Calculated properties

| Formula | System | Theory | Remark | Stable charge across the gap of amorphous InGaZn4O7 [e] |
|---|---|---|---|---|
| C interstitial near the amorphous Al₂O₃/amorphous InGaZn₄O₇ interface | 2.0 Å into the amorphous Al2O3 from interface 2, bonded to 1 Al + 2 O at charge +2, bonded to 2 Al + 1 O at charge 0 | HISS | one site in one model; shallow levels aren't counted; includes a wider rearrangement of the stack | 2 |